DFT results

Within HSE06 (partly with r²SCAN force constants) + T-matrix and Boltzmann transport, the point defect H_i in corundum-type Ga2O3 (q = +1, w/o free-carrier scattering, directional avg.) (remark: the same calculation in r2SCAN missed its lab check on dopants that give free carriers; the defect's scattering is probably a little low) is found to have a concentration of defects at which the phonon thermal conductivity at 300 K falls by 10% of 1.9e+20 cm⁻³.

Within transition-state theory on r²SCAN+rVV10, RuO4 adsorbed on a full inhibitor layer of 1-hexyne (bound by BuCCH → C6H9* + ½ H2; 6.1 per nm²) on clean Cu(111) surface (1.48 nm² supercell, gas pressure 10 Pa) (remark: not checked against measurements; each molecule is taken to wait as the bound ion; it binds more strongly between the inhibitors; the adsorbed precursor is ionized, so this holds only at about one per cell; with estimated vibrations) is found to have a log10 of the equilibrium fractional coverage by the intact molecule at 250 °C, ignoring reactions of -1.7.

gaseous AsHPh (name: hydrido(phenyl)arsenic) was studied in ωB97M-V//ωB97X-D3(BJ) (remark: not checked against measurements), where its ionisation energy (vertical) equals 7.69 eV, its first adiabatic ionization energy equals 7.60 eV, its E(neutral) − E(anion) with both at the neutral equilibrium geometry equals 1.31 eV, its AEA equals 1.37 eV and its vertical detachment energy (VDE) of the anion equals 1.37 eV.

Within scalar-relativistic r²SCAN, a pair of neutral Cd and Pt atoms in vacuum (spin treatment: unrestricted, state: lowest found) is found to have a Nα − Nβ at R = 0.4 Å of 2, a Nα − Nβ at R = 0.45 Å of 2, a Nα − Nβ at R = 0.5 Å of 2, a Nα − Nβ at R = 0.6 Å of 0.00, a Nα − Nβ at R = 0.7 Å of 0.00 and a Nα − Nβ at R = 0.8 Å of 0.00.

Tricarbonyl(1,3-cyclohexadiene)ruthenium adsorbed on methylated amorphous SiO2 as a model for SiOCH, with 2.8 Si–CH3 nm⁻² and 1.4 OH nm⁻² (simulation cell cross-section 1.45 nm²) was studied in r²SCAN+rVV10 (remark: one patch of a glass that a learned potential made; the slab may have a lower form), where its shortest oxygen–hydrogen distance, from the molecule to the surface equals 2.04 Å and its adsorbate net charge from Bader analysis equals 0.01 e.

antipolar orthorhombic (Pbca) HfO2 with Si on 3.12% of the cation sites and uncompensated vacancies on 3.12% of the O sites (stress-free, one quasi-random Hf31SiO62 cell) was studied in PBEsol (remark: not checked against measurements), where its energy relative to the polar o-phase (Pca2_1) equals -25.4 meV per formula unit.

Within LAK on r²SCAN geometries, a Ga atom (bonded to 4 O; 3.52 Å from the defect) at interstitial H (charge -1; as a hydroxyl; nearest metals Zn at 2.3 Å, Zn at 2.5 Å, In at 2.6 Å, In at 2.6 Å and Ga at 3.0 Å) in InGaZnO4 (amorphous, quench rate = 3 K/ps) (remark: such values missed their lab check; a learned potential made the glass; it may ionize in a larger cell; metals trap two of the electrons, and in HSE06 such forms are almost never as stable as charge +1; the sign means little, as η is near 1) is found to have a ⁷¹Ga quadrupole coupling constant (C_Q) of -13.9 MHz.

The band of the C-H stretch of CH bonded to three Si (one mode per cell) at the reacting site after the step SiH4(g) → SiH3* + H* (at an atom of a step's edge and the lower terrace's nearest (bare Si and bare C); with very narrow terraces) on otherwise H-covered 4H-SiC(000-1) with bilayer steps (supercell cross-section 2.6 nm²) was studied in rev-vdW-DF2 (remark: the product may have lower forms), where its mean bond distance of the stretching bonds equals 1.108 Å.

Within r²SCAN on HSE06 geometries, the point defect La_Hf in monoclinic HfO2 (charge +2, spin 3/2, about C1 symmetry, nucleus: O with 3 Hf at 2.13 to 2.28 Å and 1 O at 2.37 Å, with the most spin) (remark: a lower, rearranged state exists) is found to have a ¹⁷O quadrupole coupling constant of -11.7 MHz and an atomic spin population (Voronoi partitioning) of 0.681 electrons.

lanthanum-doped wurtzite Al0.67Sc0.33N (16.7% of cation sites) (zero stress, one Al24Sc16La8N48 special quasirandom structure (SQS)) was studied in LDA (remark: the same calculation in r2SCAN+rVV10 missed its lab check), where its electromechanical coupling coefficient k_t² equals 16.1 %.

Within PBEsol on r²SCAN geometries, Sn migration by the vacancy mechanism in RuAl [Pm-3m] (on Al's site, paired with a vacancy of Al) (remark: not checked against measurements; a structure wasn't relaxed in its final electronic state; activation energies built on it missed their lab check) is found to have a migration barrier in all three dimensions of 3.37 eV and an E_saddle,max (solute hops) − E_min (solute–vacancy pair) of 3.35 eV.

Within optB88-vdW//rev-vdW-DF2, CCHCCHO adsorbed on the Ru (10-15) facet (remark: the same calculation in rev-vdW-DF2 missed its lab check) is found to have a formation energy relative to CH4(g), H2O(g) and H2(g) of 3.71 eV.

gaseous SiF3(OPh) (name: trifluoro(phenoxy)silane) was studied in ωB97M-V//ωB97X-D3(BJ), where its C 2p contribution to the orbital from which the electron is removed in vertical ionisation equals 84 %, its O 2p contribution to the orbital from which the electron is removed in vertical ionisation equals 12 % and its r.m.s. radius of the orbital that loses an electron on vertical ionisation equals 1.9 Å.

Within B3LYP-D4/C-PCM, the first transition state in the aqueous cleavage of the Si-N bond of SiH2(NH2)-NHSiH3 (a cluster model of hydrogen-rich nitride or polysilazane) by F⁻ (3 further explicit waters, etchant at 1 mol/L, associative path; at this point: Si-F forms) is found to have a length of the Si–N bond to the leaving group of 1.727 Å, a magnitude of the unstable-mode frequency of 52 cm⁻¹, a length of the forming Si–F bond of 2.998 Å and a forming bond–leaving group bond angle of 80 deg.

the gas-phase dissociative electron attachment e⁻ + InMeF(dmp) → InF(dmp)⁻ + CH3 (dmp: 3-dimethylaminopropyl) was studied in PBE0-D3(BJ)//ωB97X-D3(BJ) (remark: not checked against measurements), where its 0 K thermochemical limit for the reaction equals 1.30 eV.

Within r²SCAN on r²SCAN+rVV10 geometries, the reaction Si-O + HF → Si-F + H-O of one molecule with one Si-O bond in SiCO glass without hydrogen (carbon content 9 at.%, represented by Si42C10O64) (one scissile bond of 1.67 Å selected for a low-lying transition state, with 4 O around the target Si and 2 Si around the leaving O, whose other bond is at 133° to it) (remark: not checked against measurements; the glass is a bond-switching model) is found to have a relative energy ΔE of the reactant complex (free gas + empty glass = 0) of -0.43 eV.

Within r²SCAN+rVV10, lone manganese adatom on suspended monolayer 1H-MoSe2 with a molybdenum monovacancy (adsorption configuration, supercell of 80 atoms excluding the adatom) is found to have a highest occupied eigenvalue aligned to the electrostatic vacuum potential on the atom's side of -5.00 eV and an ε_LUMO relative to E_vac on the atom's side of -4.63 eV.

Randomly placed Si vacancies in IrSi [Pnma] (Si-site fraction 24%, overall site fraction 12.0/100) was studied in r²SCAN on PBEsol geometries (remark: a cell changed shape, which a film might not allow), where its N(EF) equals 0.36 states/(eV atom).

The point defect V_C^0 in TaC [Fm-3m] (chemical-potential range limited by precipitation of the pure elements or by vacancies forming spontaneously, without other compounds as competing phases) was studied in optB86b-vdW on r²SCAN geometries (remark: not checked against measurements), where its formation energy under Ta-rich conditions equals 0.00 eV and its formation energy under C-rich conditions equals 0.60 eV.

Within RPBE//r²SCAN+rVV10, the reaction Zn(py)* + 2 F* → Zn vacancy + ZnF2(py)(g) (py = pyridine) at a top Zn atom (originally bonded to 5 F) on (110) ZnF2 surface (1.65 nm^2 surface supercell) (remark: not checked against measurements) is found to have a desorption energy of the etching product of 1.79 eV.

Within HSE06 on r²SCAN geometries, an O atom (bonded to 3 In and 1 Zn; 3.06 Å from the defect) at an O vacancy holding two H (charge 0; as two H on metals; the missing O was bonded to 4 In; nearest metals In at 2.1 Å, In at 2.2 Å, In at 2.3 Å, In at 2.3 Å and In at 3.4 Å) in amorphous In-Ga-Zn oxide (In:Ga:Zn = 10:1:1) (remark: such values missed their lab check; a learned potential made the glass) is found to have a NQCC C_Q for ¹⁷O of 2.71 MHz.

electron ionization of gaseous AlF(NH2) with neutral loss of AlF to leave NH2⁺ and 2 free electrons was studied in CCSD(T)//ωB97X-D3(BJ) (remark: not checked against measurements), where its 0 K thermochemical limit for the reaction equals 13.46 eV.

an isolated pair of neutral Al and Ni atoms (lowest electronic state found, classical scattering by the repulsive part of the potential, by centre-of-mass energy) was studied in scalar-relativistic LDA (remark: not checked against measurements), where its momentum-transfer cross section at 100 eV equals 2.76 Å², its momentum-transfer cross section at 300 eV equals 1.69 Å², its momentum-transfer cross section at 1000 eV equals 0.820 Å² and its momentum-transfer cross section at 3000 eV equals 0.378 Å².

A C atom (in CHO2; bonded to H and 2 O) of reacted HCOOH (split into CHO2 (on Al) and H (on O)) on bare (0001) surface of α-Al2O3 (adsorbed at an areal density of 0.73/nm²) was studied in PBEsol ΔSCF on r²SCAN+rVV10 geometries (remark: not checked against measurements; other products may be lower; less sure, as electrons probably drifted into a level that the hole pulls down), where its EB(C 1s) − EB(C 1s of gaseous HCOOH, site bonded to H and 2 O) equals -2.24 eV.